Calculated properties

Compound, Case, Method, Remark, Thermochemical threshold energy at 0 K [eV]
gas-phase dissociative ionization e⁻ + SnCl(OMe) → SnCl⁺ + OCH3 + 2 e⁻, -, CCSD(T)//ωB97X-D3(BJ), not checked against measurements, 10.69
gas-phase dissociative ionization e⁻ + YH(vinyl)2 → YH(vinyl)⁺ + C2H3 + 2 e⁻, -, r²SCAN-D4//ωB97X-D3(BJ), not checked against measurements, 9.00
the gas-phase ion-pair formation e⁻ + GeHI2 → GeI2⁺ + H⁻ + e⁻, -, PBE0-D3(BJ)//ωB97X-D3(BJ), not checked against measurements, 9.76
"e + SiClBr → Br + SiCl+ + 2e (dissociative ionization, gas phase)", -, ωB97M-V//ωB97X-D3(BJ), not checked against measurements, 10.87
the gas-phase dissociative electron attachment e⁻ + GeMe3I → GeMe2I⁻ + CH3, -, CCSD(T)//ωB97X-D3(BJ), not checked against measurements, 1.11
the gas-phase dissociative ionization e⁻ + Si(nPr)(OMe)2 → Si(nPr)(OMe) + OCH3⁺ (rearranged) + 2 e⁻, -, B2GP-PLYP-D3(BJ)//ωB97X-D3(BJ), not checked against measurements, 10.59
gas-phase dissociative ionization e⁻ + InMe2(OCH2CF3) → InMe(OCH2CF3)⁺ + CH3 + 2 e⁻, -, B2GP-PLYP-D3(BJ)//ωB97X-D3(BJ), not checked against measurements, 9.19
the gas-phase dissociative electron attachment e⁻ + TiMeF3 → TiMeF2⁻ + F, -, ωB97M-V//ωB97X-D3(BJ), not checked against measurements; a ground state's spin is unsure, 5.05
gas-phase ion-pair formation e⁻ + ZnHMe → ZnH⁺ + CH3⁻ + e⁻, -, B2GP-PLYP-D3(BJ)//ωB97X-D3(BJ), not checked against measurements, 10.99
gas-phase dissociative ionization e⁻ + CMe4 → tBu + CH3⁺ + 2 e⁻, parent molecule: neopentane, r²SCAN-D4//ωB97X-D3(BJ), -, 13.37
the gas-phase dissociative electron attachment e⁻ + ZrEtCl3 → ZrEtCl2 + Cl⁻, -, ωB97M-V//ωB97X-D3(BJ), not checked against measurements, 1.48
gas-phase dissociative electron attachment e⁻ + BMe2(NEt2) → BMe(NEt2) + CH3⁻, -, r²SCAN-D4//ωB97X-D3(BJ), not checked against measurements, 4.13
the gas-phase dissociative electron attachment e⁻ + MoCp2Me → MoCp2 + CH3⁻, -, PBE0-D3(BJ)//ωB97X-D3(BJ), not checked against measurements, 1.80
formation of H⁻ and neutral SiH(py) by DEA to SiH2(py) in the gas phase, py: pyridine, ωB97M-V//ωB97X-D3(BJ), not checked against measurements, 2.28
gas-phase dissociative electron attachment e⁻ + Ir(EtCp)2 → Ir(EtCp)⁻ + EtCp, -, PBE0-D3(BJ)//ωB97X-D3(BJ), not checked against measurements, 3.51
the gas-phase ion-pair formation e⁻ + CF3COF → CF3CO⁺ + F⁻ + e⁻, parent molecule: trifluoroacetyl fluoride, CCSD(T)//ωB97X-D3(BJ), not checked against measurements, 10.26
the gas-phase dissociative electron attachment e⁻ + CH2SiMe3 → CH3Si(CH2)CH3⁻ + CH3, parent molecule: trimethylsilylmethyl radical, PBE0-D3(BJ)//ωB97X-D3(BJ), not checked against measurements, 2.43
gas-phase dissociative ionization e⁻ + TaCl(NMe2) → Ta(NMe2)⁺ + Cl + 2 e⁻, -, B2GP-PLYP-D3(BJ)//ωB97X-D3(BJ), not checked against measurements; a ground state's spin is unsure, 11.55
gas-phase dissociative ionization e⁻ + ZnEt2(NH3) → ZnEt2 + NH3⁺ + 2 e⁻, -, r²SCAN-D4//ωB97X-D3(BJ), not checked against measurements, 10.27
electron-induced loss of a singly charged chlorine cation from gas-phase TiHCl2 leaving neutral TiHCl and 2 free electrons, -, r²SCAN-D4//ωB97X-D3(BJ), not checked against measurements, 17.83
electron-induced heterolytic cleavage HfOBr2 → HfBr2⁺ + O⁻ in the gas phase, -, B2GP-PLYP-D3(BJ)//ωB97X-D3(BJ), not checked against measurements, 13.37
the gas-phase dissociative ionization e⁻ + dmap → (CH3)2NCH2CHCH3⁺ (rearranged) + O + 2 e⁻, parent molecule: 1-dimethylamino-2-propoxyl radical, CCSD(T)//ωB97X-D3(BJ), not checked against measurements, 8.73
"e + CF3CH2CHF2 → F + CHF2CH2CF2+ + 2e (dissociative ionization, gas phase)", "parent molecule: 1,1,1,3,3-pentafluoropropane", B2GP-PLYP-D3(BJ)//ωB97X-D3(BJ), this method's mean absolute error is over its lab check's limit, 13.29
gas-phase dissociative ionization e⁻ + ZrCl3(StBu) → ZrCl3 + StBu⁺ (rearranged) + 2 e⁻, -, B2GP-PLYP-D3(BJ)//ωB97X-D3(BJ), not checked against measurements, 10.14